r2SCAN gives Sc4CuZn2Al [R-3m] a real part of the dielectric constant at a wavelength of 633 nm of 1.3 and an absorptive part ε2 of the complex permittivity for 633 nm light of 18. r2SCAN predicts that AgRh2S4 [Fd-3m] has a real part of the dielectric constant at a wavelength of 633 nm of 11 and an absorptive part ε2 of the complex permittivity for 633 nm light of 9.7. r2SCAN predicts that W4MoCr [P4/mmm] has a real part of the dielectric constant at a wavelength of 633 nm of 3.4 and an absorptive part ε2 of the complex permittivity for 633 nm light of 27. r²SCAN+rVV10 predicts that NbNiSe3 [P2_1/m] has a real part of the dielectric constant at a wavelength of 633 nm of 4.1 and an absorptive part ε2 of the complex permittivity for 633 nm light of 13. r2SCAN gives Y2Mg3Ag2 [C2/m] a real part of the dielectric constant at a wavelength of 633 nm of -9.4 and an absorptive part ε2 of the complex permittivity for 633 nm light of 11. r2SCAN gives ZrTaP [Pnma] a real part of the dielectric constant at a wavelength of 633 nm of 3.8 and an absorptive part ε2 of the complex permittivity for 633 nm light of 25. r2SCAN predicts that Na5Sn2 [R-3m] has a real part of the dielectric constant at a wavelength of 633 nm of 13 and an absorptive part ε2 of the complex permittivity for 633 nm light of 17. r2SCAN predicts that Li2Ca [Fd-3m] has a real part of the dielectric constant at a wavelength of 633 nm of -9.4 and an absorptive part ε2 of the complex permittivity for 633 nm light of 1.9. r2SCAN gives PdPt9Sn2 [P4/mmm] a real part of the dielectric constant at a wavelength of 633 nm of -8.4 and an absorptive part ε2 of the complex permittivity for 633 nm light of 28. r2SCAN gives Zr3PtS [Cmcm] a real part of the dielectric constant at a wavelength of 633 nm of -2.8 and an absorptive part ε2 of the complex permittivity for 633 nm light of 23. r2SCAN predicts that Y2MgSn2 [Immm] has a real part of the dielectric constant at a wavelength of 633 nm of 5.3 and an absorptive part ε2 of the complex permittivity for 633 nm light of 17. r2SCAN gives YAg5Al2 [Immm] a real part of the dielectric constant at a wavelength of 633 nm of -9.5 and an absorptive part ε2 of the complex permittivity for 633 nm light of 8.7. r2SCAN predicts that MgCu5Zn7 [Imm2] has a real part of the dielectric constant at a wavelength of 633 nm of -28 and an absorptive part ε2 of the complex permittivity for 633 nm light of 25. r2SCAN predicts that Ti3Rh5 [Pbam] has a real part of the dielectric constant at a wavelength of 633 nm of 11 and an absorptive part ε2 of the complex permittivity for 633 nm light of 30. r2SCAN gives Cr2FeCo9 [P4/mmm] a real part of the dielectric constant at a wavelength of 633 nm of -8.5 and an absorptive part ε2 of the complex permittivity for 633 nm light of 31. r2SCAN gives MnAuZn4 [P6/mmm] a real part of the dielectric constant at a wavelength of 633 nm of -3.8 and an absorptive part ε2 of the complex permittivity for 633 nm light of 23. r2SCAN predicts that BaPdZn2 [R-3m] has a real part of the dielectric constant at a wavelength of 633 nm of -8.2 and an absorptive part ε2 of the complex permittivity for 633 nm light of 10. r2SCAN predicts that Ag2Au5Zn2In [P4/mbm] has a real part of the dielectric constant at a wavelength of 633 nm of -22 and an absorptive part ε2 of the complex permittivity for 633 nm light of 14. r2SCAN predicts that YCoAl3 [Pnma] has a real part of the dielectric constant at a wavelength of 633 nm of 4.8 and an absorptive part ε2 of the complex permittivity for 633 nm light of 13. r2SCAN predicts that Mg3Ir4Ga4 [Immm] has a real part of the dielectric constant at a wavelength of 633 nm of 0.06 and an absorptive part ε2 of the complex permittivity for 633 nm light of 20. r2SCAN gives CuAu6 [R-3m] a real part of the dielectric constant at a wavelength of 633 nm of -12 and an absorptive part ε2 of the complex permittivity for 633 nm light of 5.2. r2SCAN predicts that Ta3RhBe8 [P3m1] has a real part of the dielectric constant at a wavelength of 633 nm of -0.53 and an absorptive part ε2 of the complex permittivity for 633 nm light of 24. r2SCAN gives Sr4Pd5ZnP6 [Immm] a real part of the dielectric constant at a wavelength of 633 nm of 3.2 and an absorptive part ε2 of the complex permittivity for 633 nm light of 11. r2SCAN gives Pd2Pt3Ga2 [C2/m] a real part of the dielectric constant at a wavelength of 633 nm of -6.5 and an absorptive part ε2 of the complex permittivity for 633 nm light of 22.